The removal of one surface atom as SiCl(g) on initially clean Si(111)-(2×2) adatom–rest-atom surface after adsorption of 3.9 Cl atoms per nm² (1.53 nm^2 surface supercell) was studied in r2SCAN+rVV10 (remark: not checked against measurements; an upper bound), where its removal energy (at the easiest site found, with any ligands taken from the surface) equals 4.38 eV.

A suspended (0001)-oriented film, 2.45 nm in thickness, of trigonal Ta2N (tantalum nitride) (P-3m1) (atomic layers: 15, termination: Ta on N (both faces), unrelaxed first interlayer spacing: 1.26 Å, temperature: 300 K, current direction: [1-100]) was studied in RPBE on rescaled r2SCAN geometries (remark: not checked against measurements), where its ballistic conductance per width (Fermi level shifted by -0.2 eV) equals 19.2 G₀/nm, its ballistic conductance per width (Fermi level shifted by -0.1 eV) equals 17.2 G₀/nm, its ballistic conductance per width (Fermi level shifted by +0.1 eV) equals 16.7 G₀/nm and its ballistic conductance per width (Fermi level shifted by +0.2 eV) equals 16.7 G₀/nm.

Within detailed balance with unit sticking on optB88-vdW//rev-vdW-DF2, atomic Cl adsorbed on Al/Cu-terminated η2-CuAl(001) (axes b < c < a) (remark: the same calculation in rev-vdW-DF2 missed its lab check on binding energies) is found to have a log10 of the desorption rate constant in s⁻¹ (200 °C) of -29.3, a log10 of the desorption rate constant in s⁻¹ (300 °C) of -21.8 and a log10 of the desorption rate constant in s⁻¹ (400 °C) of -16.5.

Within r2SCAN+rVV10, a C atom (bonded to 3 H and N; one of 4 alike) of intact adsorbed Hf(NEtMe)4 on p(2×1)-O/Mo(110) (0.5 ML, threefold hollow) (surface coverage 0.55 nm⁻²) (remark: at best metastable, as a reacted form is lower) is found to have a shortest bond length C-H of 1.09 Å, a longest bond length C-H of 1.10 Å, a bond length C-N of 1.47 Å and a height above the adsorbate-free surface's top heavy atom of 1.9 Å.

Within LAK ΔSCF on r2SCAN geometries, the nearest metal to an H on metal at an O vacancy holding one H (charge +1) in amorphous indium zinc oxide with an atomic In:Zn ratio of 2:1 (remark: not checked against measurements; a learned potential made the glass; without the cell's charged background, about 0.2 eV higher per unit of positive charge; some sites include a lasting rearrangement of the glass) is found to have a core-level Zn 2p binding-energy shift (relative to its element's mean in the defect-free film, mean over 7 sites where that is Zn) of 0.35 eV, a core-level Zn 2p binding-energy shift (relative to its element's mean in the defect-free film, lowest of 7 sites where that is Zn) of 0.00 eV and a core-level Zn 2p binding-energy shift (relative to its element's mean in the defect-free film, highest of 7 sites where that is Zn) of 0.87 eV.

A C atom (in C4H10AlO; bonded to 3 H and C; 0.6 Å above the adsorbate-free surface's top heavy atom) of the adsorbed product of the step O-H* + AlMe2(OiPr) → O-AlMe(OiPr)* + CH4 on α-Al2O3(0001) chlorinated to 5.1 terminal Cl and 5.1 bridging OH per nm² (surface coverage 0.73 nm⁻²) was studied in HSE06 ΔSCF on r2SCAN+rVV10 geometries (remark: not checked against measurements; the product may have lower forms), where its core-level C 1s binding-energy shift (relative to C bonded to 3 H and C in gaseous AlMe2(OiPr)) equals 0.80 eV.

P grain-boundary diffusion in the (20-21)[1-210] symmetric tilt GB of HCP Ru was studied in RPBE (remark: the same calculation in r2SCAN missed its lab check), where its migration barrier of the pair of substitutional P and a vacancy on Ru sites (along [1-210]) equals 1.22 eV, its migration barrier of the pair of substitutional P and a vacancy on Ru sites (along [10-1-4]) equals 2.68 eV, its migration barrier of the P interstitial or interstitialcy (along [1-210]) equals 1.15 eV and its migration barrier of the P interstitial or interstitialcy (along [10-1-4]) equals 3.41 eV.

Within HSE06 ΔSCF on r2SCAN+rVV10 geometries, a Se atom (in HSe; bonded to H, and to 2 Hf of the surface) of reacted H2Se (split into HSe (on Hf) and H (on O)) on bare monoclinic-phase HfO2 (-111) substrate (surface coverage 0.76 nm⁻²) (remark: its lab check passed, but had no case like this; its calibration, in a metal, may not carry over; other products may be lower) is found to have a core-level Se 3d5/2 binding energy (from the vacuum level of the adsorbate-free surface, calibrated to one measured line) of 59.55 eV.